Computed values

- (CH₃)₂NNH₂* on dmpd-precovered Ru(0001) (1.3 dmpd/nm²), 1.59 nm² cell, dmpd: 2,4-dimethylpentadienyl: RPBE//rev-vdW-DF2 (remark: the same calculation in rev-vdW-DF2 missed its lab check on clean surfaces; the clean surface's cell may differ in width) ΔE_ads relative to the clean surface (positive = weaker adsorption) 0.34 eV
- CH₃ on the (111) face of iridium precovered by N,N′-dimethylacetamidinate at 2.5 per nm², 1.61 nm² cell, Me-amd: N,N'-dimethylacetamidinate: optB88-vdW//rev-vdW-DF2 (remark: the same calculation in rev-vdW-DF2 missed its lab check on clean surfaces; the clean surface's cell may differ in width) ΔE_ads relative to the clean surface (positive = weaker adsorption) -0.01 eV
- NbI₅ on Si-terminated NbSi₂(10-12) with 3.3 preadsorbed N(CH₃)₂ per nm², in-plane cell area 1.53 nm²: RPBE//rev-vdW-DF2 (remark: the same calculation in rev-vdW-DF2 missed its lab check on clean surfaces; an adsorbed state may be short-lived; it may split as it lands; the search may have missed a lower arrangement of the layer) ΔE_ads relative to the clean surface (positive = weaker adsorption) 2.35 eV
- SiH4 adsorbed on Mo(110) precovered with 6.2 I per nm², 1.12 nm² cell: RPBE//rev-vdW-DF2 (remark: the same calculation in rev-vdW-DF2 missed its lab check on clean surfaces; the layer rearranges into a higher form than its reference, and a lower one may exist; it may split as it lands; an adsorbed state may be short-lived) ΔE_ads relative to the clean surface (positive = weaker adsorption) 2.33 eV
- N2H4 adsorbed on Rh(211) precovered with 1.7 acac per nm², 1.78 nm² cell, acac: acetylacetonate: rev-vdW-DF2 (remark: this method missed its lab check on clean surfaces; the clean surface's cell may differ in width) ΔE_ads relative to the clean surface (positive = weaker adsorption) -0.07 eV
- SiH₂Cl₂ on Si-terminated TaSi₂(10-12) with 3.9 preadsorbed N(CH₃)₂ per nm², in-plane cell area 1.53 nm²: optB88-vdW//rev-vdW-DF2 (remark: the same calculation in rev-vdW-DF2 missed its lab check on clean surfaces; an adsorbed state may be short-lived; it may split as it lands; it binds differently on the clean surface) ΔE_ads relative to the clean surface (positive = weaker adsorption) 0.25 eV